First-principles data

r2SCAN+rVV10 run on α-cristobalite SiO2(101) surface with 2.4 OSi(CH3)3 and 2.4 OH groups per nm², surface C atom (bonded to 3 H, and to C of the adsorbate; 1.4 Å below the adsorbate-free surface's top heavy atom) beside reacted HCOOH (turned into C2H5O2 (with CH3 from the slab, on Si)), adsorbed at an areal density of 0.61/nm² (remark: one of several forms of this termination; other products may be lower) finished: C–H bond length = 1.09 angstrom, C–C(adsorbate) bond length = 1.51 angstrom
r2SCAN+rVV10 run on bare α-Al2O3 (0001) substrate, C atom (bonded to 3 H and O) of intact adsorbed SiMe3(OMe), adsorbed at an areal density of 0.73/nm² (remark: at best metastable, as a reacted form is lower) finished: C–H bond length = 1.09 angstrom, C–O bond length = 1.46 angstrom, height above the topmost non-hydrogen atom of the adsorbate-free surface = 2.7 angstrom
r2SCAN+rVV10 run on clean (111) surface of rhodium, C atom (bonded to 3 H and C) of intact adsorbed acetic acid, adsorbed at an areal density of 1.01/nm² finished: C–H bond length = 1.09 angstrom, d(C–C) = 1.49 angstrom, height above the topmost non-hydrogen atom of the adsorbate-free surface = 4.5 angstrom
r2SCAN+rVV10 run on clean (0001) surface of ruthenium, C atom (in C4H12N2Ti; bonded to 3 H and N; one of 4 alike) of the adsorbed product of the step Ti(NMe2)3* → Ti(NMe2)2* + NMe2* (earlier: Ti(NMe2)4 dissociates at its bond to NMe2), adsorbed at an areal density of 0.99/nm² (remark: the product may have lower forms) finished: C–H bond length = 1.10 angstrom, C–N bond length = 1.46 angstrom, height above the topmost non-hydrogen atom of the adsorbate-free surface = 2.9 angstrom
r2SCAN+rVV10 run on hydroxylated m-HfO2(-111) with terminal and bridging OH coverages of 2.3 and 2.3 nm⁻², C atom (bonded to H, C and N; 1.5 Å above the adsorbate-free surface's top heavy atom) of intact adsorbed imidazole, adsorbed at an areal density of 0.76/nm² finished: C–H bond length = 1.08 angstrom, d(C–C) = 1.36 angstrom, C–N bond length = 1.38 angstrom
r2SCAN+rVV10 run on β-Si3N4 (0001) with surface densities of 6.0 nm⁻² for NH2 and 6.0 nm⁻² for NH, C atom (in C3H7Cl2Si; bonded to 2 H, C and Si) of the adsorbed product of the step N-H* + Si(nPr)Cl3 → N-Si(nPr)Cl2* + HCl, adsorbed at an areal density of 0.67/nm² (remark: the product may have lower forms) finished: C–H bond length = 1.10 angstrom, d(C–C) = 1.53 angstrom, C–Si bond length = 1.85 angstrom, height above the topmost non-hydrogen atom of the adsorbate-free surface = 2.5 angstrom
r2SCAN+rVV10 run on clean (111) surface of copper, C atom (in C2H6N; bonded to 3 H and N; one of 2 alike) of the adsorbed product of the step SiMe3(NMe2) → SiMe3* + NMe2*, adsorbed at an areal density of 1.14/nm² (remark: the product may have lower forms) finished: C–H bond length = 1.10 angstrom, C–N bond length = 1.46 angstrom, height above the topmost non-hydrogen atom of the adsorbate-free surface = 2.6 angstrom
r2SCAN+rVV10 run on clean (111) surface of iridium, C atom (bonded to 3 H and Al) of intact adsorbed AlMe2(OiPr), adsorbed at an areal density of 0.98/nm² (remark: partly dissociated, with a bond stretched by over 18%) finished: C–H bond length = 1.09 angstrom, C–Al bond length = 1.95 angstrom, height above the topmost non-hydrogen atom of the adsorbate-free surface = 3.7 angstrom